Formula, Space group, Method, "r2SCAN electron-phonon resistivity at 300 K in the lowest-resistivity direction, including any SOC correction [μΩ-cm]"
NbVB3, Cmcm, DFT-r2SCAN, 13.36